DFT results

Within HSE06 on r2SCAN+rVV10 geometries, Te-doped 2H-WS2 (P63/mmc, 6.25% of S sites substituted, 2.3×10²¹ cm⁻³) (periodically doped bulk layered solid, neutral dopants, cell held at the pristine r2SCAN+rVV10 size and shape, no spin-orbit interaction) (remark: not checked against measurements; other states lie between the host-like edges) is found to have a theoretical gap between the doped cell's filled and empty bands (at the sampled k-points) of 1.378 eV.
Within HSE06 on r2SCAN geometries, MgZnO2 (Pmc21) with 6.25% of the Zn sites occupied by W (1.3×10²¹ cm⁻³) (ordered alloy, periodic array of neutral dopants, at the undoped r2SCAN lattice, site symmetry 1, no spin-orbit coupling) (remark: not checked against measurements; another form is close in energy, and other methods may prefer it) is found to have a theoretical gap between the doped cell's filled and empty bands (at the sampled k-points) of 1.555 eV.
Within HSE06 on r2SCAN geometries, MgZnO2 (Pmc21) with 6.25% of the Zn sites occupied by Mo (1.3×10²¹ cm⁻³) (ordered alloy, periodic array of neutral dopants, at the undoped r2SCAN lattice, site symmetry 1, no spin-orbit coupling) (remark: not checked against measurements; another form is close in energy, and other methods may prefer it) is found to have a theoretical gap between the doped cell's filled and empty bands (at the sampled k-points) of 0.532 eV.
F-doped 2H-MoSe2 (P63/mmc, 6.25% of Se sites substituted, 2.0×10²¹ cm⁻³) (bulk van der Waals crystal, ordered neutral dopants, lattice fixed at undoped-host r2SCAN+rVV10 values, m (Cs) site, without spin-orbit coupling) was studied in HSE06 on r2SCAN+rVV10 geometries (remark: not checked against measurements; another form is close in energy, and other methods may prefer it), where its theoretical gap between the doped cell's filled and empty bands (at the sampled k-points) equals 1.082 eV.
Within TASK on r2SCAN geometries, SiGe:O (F-43m, N_O = 3.7×10²⁰ cm⁻³, 1.56% of Ge sites) (ordered alloy, periodic array of neutral dopants, at the undoped r2SCAN lattice, site symmetry mm2, no spin-orbit coupling) (remark: not checked against measurements; other states lie between the host-like edges) is found to have a theoretical gap between the doped cell's filled and empty bands (at the sampled k-points) of 0.344 eV.
Within TASK on r2SCAN geometries, carbon-doped c-BN (F-43m) (C on 1.56% of B sites, 1.3×10²¹ C atoms per cm³) (periodic impurity array (q = 0), undoped r2SCAN latt. params., site sym. 3m, w/o SOC) (remark: not checked against measurements; other states lie between the host-like edges) is found to have a theoretical gap between the doped cell's filled and empty bands (at the sampled k-points) of 1.401 eV.